First-principles data

At the HSE level, CsRb2BiV2O8 (P-3m1, No. 164) shows a calculated lowest direct bandgap of 4.68 eV. At the HSE level, ScSbO4 (I41md, No. 109) shows a calculated band gap of 3.04 eV. At the r²SCAN level, TlGaO2 (R32) shows a formation enthalpy of -1.57 eV atom⁻¹. According to HSE, Na2NiO2 (Immm) has a calculated band gap of 3.26 eV. According to r²SCAN, LiScS2 (0001) (R-3m, No. 166) (another cut) (remark: may be polar) has a surface formation energy of 1.42 J/m2. According to GGA-PBEsol, AlAs grown anion-first on Ga3InAs3Sb that is strained by −1.5%, with zinc–sulfur pairs has an absolute strain in the barrier layer of 2.03 %. According to VASP (PBE+U), Hg-doped Al6Ga26In4N36 has a hole capture barrier height of 0.271 eV and a rate coefficient for radiative electron capture of 0.241 10⁻¹³ cm³/s. According to r²SCAN, Lu3InC (Pm-3m, No. 221) has a formation enthalpy of -0.71 eV atom⁻¹. According to our DFT code (PBEsol), Si: silicon with 1 B and 1 P added, and 4 Si removed, structure 8fe38b has an energy change from the start of -0.66 eV. According to TASK, SrSeCl (C2/m, No. 12) has a calculated band gap of 1.04 eV. According to r²SCAN, CdP2O6 (cadmium metaphosphate) (C2/c, No. 15) has a position of the hole polaron level relative to the valence band edge of 2.59 eV and a self-trapping energy for holes of 1.03 eV. At the GGA-PBEsol level, Ta5Ni6Sn6 (Cm, No. 8) shows a volume per atom of 18.1 Å3/atom.